According to WC, Zn2HfSnO6 [P2_1/c] (remark: doubtful: it includes the strain energy of another functional's geometry) has an excess enthalpy over a mechanical mixture of Pnma ZnHfO3 and Pnma ZnSnO3 of 0.393 meV per atom.